Calculated properties

r2SCAN gives V2MnRu3 in P4/mmm a volume per atom of 14 Å³/atom.